Calculated properties

regular Ge-Ge bond near the GeO2/Ge(001) interface with 2 F atoms added, distance from interface 1 into the Ge: 1.1 Å; TASK (remark: one site in one model; shallow levels aren't counted); defect charge stable across the Ge bandgap 0.00 e